Crystal; Space group; Method; Remark; Result
SrCa2Ni3Ir3; #5; r²SCAN; -; formation energy per atom -0.33 eV/atom
TlV15F48; P-1; r²SCAN+U; the magnetic order is undecided; "highest magnetic moment on any atom 1.56 μ_B; μ_0M_s 0.43 T; lowest energy among non-FM spin configurations, referenced to FM 1 meV per magnetic atom"
La3Ru2Zn2P; I4/mmm; PBEsol; -; net spin moment 0.00 Bohr magnetons per atom
RbPt3In5Ga; #156; r²SCAN+rVV10; -; "ρ_calc 9.09 g cm⁻³; energy above the convex hull of competing phases 45 meV atom⁻¹; atomization energy per atom 4.03 eV/atom; density of states at the Fermi energy 0.47 per eV per atom"
Na2ZnSi2P4; #115; r²SCAN+rVV10; -; formation energy per atom -0.34 eV/atom
Ra7Ba25O32; #166; r²SCAN; -; "modulus of rigidity 36 GPa; Young modulus 93 GPa"
LiMnS2; C2/m; r²SCAN; the magnetic order is undecided; net spin moment 0.00 Bohr magnetons per atom
BaLuGaO2S2; #62; r²SCAN+rVV10; -; V/N 21.2 A^3/atom